crystal  symmetry  system  method  remark  result
Sr2TiRuO6  P4/mbm  -  DFT-PBE  doubtful  spin polarization ratio near the Fermi energy -24.52 %; largest local magnetic moment (spin contribution) 1.232 μ_B
TiWS3Te  P3m1  -  PBE+D3(BJ)  doubtful  spin polarization ratio near the Fermi energy 39.10 %
PdIrSr2O6  I4/m  -  DFT-PBE  doubtful  spin polarization ratio near the Fermi energy 9.61 %
CrCuKN2  P-4m2  lattice fixed to that of KCuWN2  DFT-PBEsol  -  spin polarization ratio near the Fermi energy 99.86 %; largest local magnetic moment (spin contribution) 2.732 μ_B
VNb2HfO8  Cmmm  uniaxially strained by +0.8% along [001]  DFT-r2SCAN  -  spin polarization ratio near the Fermi energy 87.16 %; largest local magnetic moment (spin contribution) 1.880 μ_B
GaMn  P213  -  DFT-PBEsol  -  spin polarization ratio near the Fermi energy -25.31 %; largest local magnetic moment (spin contribution) 2.113 μ_B
Sr2RuSnO6  P4/mmm  -  DFT-PBEsol  not the ground state; doubtful  spin polarization ratio near the Fermi energy 2.39 %
AlFeO2Cl2  -  2D form  DFT-PBEsol  not the ground state  spin polarization ratio near the Fermi energy -28.19 %; largest local magnetic moment (spin contribution) 3.618 μ_B
RuScLa2O6  P4/mmm  -  DFT-PBEsol  doubtful  spin polarization ratio near the Fermi energy -22.57 %; largest local magnetic moment (spin contribution) 0.515 μ_B
TaZrMoS6  -  2D form, lattice fixed to that of MoZrTaSe6  DFT-PBE  doubtful  spin polarization ratio near the Fermi energy 13.00 %
VW4N5  I4/m  at p = 4.5 GPa  DFT-r2SCAN  -  spin polarization ratio near the Fermi energy 55.03 %
TiVO4  Pc  -1.5% biaxial strain in the (010) plane  PW91  doubtful: the average over energy may be far from the value at the Fermi level itself, and can even change the other way  spin polarization ratio near the Fermi energy 91.35 %
Co2Fe3O5  R-3m  -  DFT-PBEsol  doubtful  spin polarization ratio near the Fermi energy -87.86 %
PrRh3C2  P6/mmm  -  DFT (LDA)  -  spin polarization ratio near the Fermi energy 81.85 %; largest local magnetic moment (spin contribution) 2.010 μ_B
Ti3NbO8  C2/m  -  revPBE  doubtful: the run may have ended in a false, metastable or unconverged electronic or spin state  spin polarization ratio near the Fermi energy 5.93 %; largest local magnetic moment (spin contribution) 0.034 μ_B
GaMo4Se8  F-43m  biaxial ε_∥ = +1.6%, (001) plane  DFT-PBE  doubtful: the smearing may have much effect on the result  spin polarization ratio near the Fermi energy -29.72 %; largest local magnetic moment (spin contribution) 0.236 μ_B
C14 Fe2Hf  P63/mmc  uniaxially strained by +0.75% along [0001]  DFT-PBE  -  spin polarization ratio near the Fermi energy -7.66 %; largest local magnetic moment (spin contribution) 1.820 μ_B; E(ε) − E(0) 0.551 meV atom⁻¹; σ (uniaxial, tension positive) 1.718 GPa
FeRuBi2O6  R3  biaxial ε_∥ = -1.5%, (0001) plane  DFT-PBEsol  doubtful  spin polarization ratio near the Fermi energy 25.86 %
VHfN2  P4/mmm  -  DFT-PBEsol  doubtful  spin polarization ratio near the Fermi energy 37.23 %; largest local magnetic moment (spin contribution) 0.832 μ_B
SnRu2PbO6  P4/mmm  -  DFT-PBE  -  spin polarization ratio near the Fermi energy -9.78 %
Pr2CoTiO6  Fm-3m  -  DFT-PBEsol  doubtful  spin polarization ratio near the Fermi energy 99.96 %
Nd2V2O7  Fd-3m  -1.5% biaxial strain in the (001) plane  DFT-PBEsol  doubtful  spin polarization ratio near the Fermi energy 98.45 %
CrWO6  P4/mmm  -  DFT-PBE  -  spin polarization ratio near the Fermi energy -37.98 %
ZnMn  Pm-3m  -  DFT-PBE  not the ground state; doubtful  spin polarization ratio near the Fermi energy -32.82 %
Co2Ta  Fd-3m  -  DFT-PBEsol  -  spin polarization ratio near the Fermi energy -20.52 %; largest local magnetic moment (spin contribution) 0.267 μ_B
SnRuBa2O6  P4/mmm  -  DFT-PBEsol  doubtful  spin polarization ratio near the Fermi energy 6.77 %; largest local magnetic moment (spin contribution) 0.184 μ_B
NiRuFe2  P2/m  -  DFT-PBEsol  doubtful  spin polarization ratio near the Fermi energy 5.28 %
Fe2Co3Ag3  P4mm  -0.75% uniaxial strain along [001]  DFT (LDA)  doubtful  spin polarization ratio near the Fermi energy -57.01 %
CoMnP  P-62m  -  DFT-PBE  doubtful  spin polarization ratio near the Fermi energy -50.53 %
TiSi2C2Sn  P3m1  -  TPSS  doubtful  spin polarization ratio near the Fermi energy 46.65 %
CuNaK3Cl6  R-3m  -  DFT-PBEsol  doubtful: the average over energy may be far from the value at the Fermi level itself, and can even change the other way  spin polarization ratio near the Fermi energy -56.91 %
IrCs2Cl3I3  R3m  -  DFT-PBEsol  doubtful: the smearing may have much effect on the result  spin polarization ratio near the Fermi energy -70.21 %; largest local magnetic moment (spin contribution) 0.581 μ_B